{"compound": "NbSi2", "space_group": "Fm-3m", "method": "PBEsol", "energy relative to the P6422 structure [meV/atom]": 978.9}
{"compound": "anatase TiO2", "space_group": "I41/amd", "method": "r²SCAN", "remark": "doubtful: it includes the strain energy of another functional's geometry", "energy relative to the P6422 structure [meV/atom]": -151.0}